{"formula": "germanium oxide", "sg": "P4_2/mnm, no. 136", "case": "glide by [001] on the (110) slip plane, between atomic planes 0.70 Å apart", "xc": "LDA on r2SCAN geometries", "remark": "not checked against measurements", "unstable stacking fault energy γ_usf with in-plane relaxation also allowed [mJ/m²]": 2172}
{"formula": "cadmium(II) sulfide", "sg": "F-43m, no. 216", "case": "1/2[110](001) slip, between atomic planes 1.47 Å apart", "xc": "r²SCAN", "remark": "not checked against measurements", "unstable stacking fault energy γ_usf with relaxation only normal to the slip plane [mJ/m²]": 1232, "fraction of the full slip at which the generalized stacking fault energy peaks, relaxed only along the normal": 0.5, "theoretical shear strength from the maximum slope of the γ-surface slip path, with relaxation only perpendicular to the slip plane [GPa]": 10.49}